Compound  Space group  System  Theory  Result
Mo2Nb3Rh  Cmmm  -  MACE-MPA-0 (machine-learned potential)  bulk modulus 242 GPa
BiO6SbSr2  R-3  at 4 GPa  N12-SX  theoretical smallest direct gap 4.369 eV